[vdW-DF-cx] orthorhombic Nb-Ta-W compound NbTa5W3 in Imm2 (remark: doubtful: it includes the strain energy of another functional's geometry): E_mix (ref. NbW8 and NbTa8, both I4/mmm) = -54.38 meV per atom